DFT results

We ran PBEsol on HSE06 geometries on Ge on the Al site paired with Mg on the Al site in wurtzite AlN (charge +1, spin 1/2, about Cs symmetry, nucleus: Al with 4 N at 1.87 to 1.91 Å, 1.91 Å from the atom with the most spin) and found that its e²qQ/h of ²⁷Al is 4.25 MHz and its local spin population from Voronoi analysis is 0.001 electrons.
When Mg on the Al site paired with Cu at an interstitial site in α-Al₂O₃ [R3̄c] (charge -1, spin 1/2, about C3 symmetry, nucleus: Al with 3 O at 1.79 Å and 1 Cu at 2.12 Å, with the most spin) is calculated with HSE06 hybrid DFT (remark: this charge is never the stable one), the e²qQ/h of ²⁷Al is -16.6 MHz, the nuclear quadrupole coupling asymmetry η is 0.00, the local spin population from Voronoi analysis is 0.288 electrons, the integrated s spin density inside the atomic PAW sphere is 0.130 electrons, the site-projected net spin of p character (PAW sphere) is 0.088 electrons and the d contribution to the site's PAW-sphere spin magnetisation is 0.007 electrons.
We ran PBEsol on HSE06 geometries on Al on La's site next to F on O's site in hexagonal La2O3 [P-3m1] (charge 0, spin 1/2, on the O site with 6 La at a mean 2.73 Å, about C1 symmetry, nucleus: Al with 4 O at 1.79 to 1.81 Å, part of the defect, 3.95 Å from the atom with the most spin) (remark: the cell is far too small for this state) and found that its e²qQ/h of ²⁷Al is 7.87 MHz and its local spin population from Voronoi analysis is 0.004 electrons.
We ran HSE06 hybrid DFT on Al on Si's site next to vanadium (V, which isn't a vacancy) on Si's site in 4H-SiC [P63mc] (4H polytype, charge -1, spin 1/2, on the hexagonal site of Si and the quasi-cubic site of Si, about Cs symmetry, nucleus: Al with 4 C at 1.97 to 2.00 Å, part of the defect, 3.09 Å from the atom with the most spin) and found that its e²qQ/h of ²⁷Al is 2.95 MHz, its nuclear quadrupole coupling asymmetry η is 0.16, its local spin population from Voronoi analysis is -0.003 electrons, its site-projected net spin of p character (PAW sphere) is -0.002 electrons and its d contribution to the site's PAW-sphere spin magnetisation is -0.001 electrons.